DFT (PBEsol) run on tetragonal GeO2, +1% biaxial strain in the (001) plane finished: computed lowest direct band-gap energy E_dir = 1.491 eV [observed: unstrained GeO2 (rutile, P42/mnm): band gap 4.68 eV]
DFT (PBE) run on tetragonal ordered Hg0.5Cd0.5Te (P-4m2, #115) finished: volume = 36.3 A^3/atom
DFT-LDA run on wurtzite BP (P63mc), at 3 GPa finished: minimum optical phonon frequency ω_min at the Γ point (imaginary modes negative) = 212.2 cm^-1
DFT (PBEsol) run on trigonal Ga3Ni2 (P-3m1, #164), +2% biaxial strain in the (0001) plane finished: unit cell dimension a = 4.084 Å, c-axis length = 4.811 Å, theoretical density = 7.805 g/cm³, mean distance to the closest neighbouring atom = 2.413 Å, minimum first-shell coordination distance d_min of Ga = 2.403 Å, longest Ga bond length in the first coordination shell = 2.927 Å [observed: unstrained Ga3Ni2 (D5_13, P-3m1): a = 4.05, c = 4.89 Å]
DFT (PBEsol) run on orthorhombic AlAsInP (Pmm2, #25), -1% biaxial strain in the (001) plane finished: unit cell dimension a = 4.025 Å, lattice parameter b = 4.051 Å, c-axis length = 5.831 Å, theoretical density = 4.327 g/cm³, mean distance to the closest neighbouring atom = 2.442 Å, minimum first-shell coordination distance d_min of Al = 2.390 Å
PBE+D3(BJ) run on tetragonal In (I4/mmm, #139) finished: average DOS within approximately ±0.4 eV of the Fermi level = 0.429 states/eV per atom
DFT-LDA run on tetragonal AsFe2Nb2Sb (P-4m2, #115) finished: volume = 15.7 A^3/atom
DFT (r2SCAN) run on hexagonal CoTe (P6_3/mmc, #194) finished: phonon-limited in-plane resistivity ρab at 300 K = 20.84 μΩ·cm, c-axis electron-phonon resistivity at 300 K = 20.11 μΩ·cm, λe-ph = 0.365, electronic MFP λe (T = 300 K) = 6.256 nm
RPBE run on cubic diamond (C), +1.6% uniaxial strain along [001], other dimensions held finished: minimum optical phonon frequency ω_min at the Γ point (imaginary modes negative) = 1252 cm^-1
DFT (PBEsol) run on rhombohedral N2NaSb (R-3m, #166) finished: computed lowest direct band-gap energy E_dir = 1.915 eV
AM05 run on cubic HI3K4 (Pm-3m, #221) finished: Debye temperature from elastic wave velocities = 143.4 K
DFT (r2SCAN) run on CsCl-type AlIr, at 2 GPa finished: λe-ph = 0.096, electronic MFP λe (T = 300 K) = 126.3 nm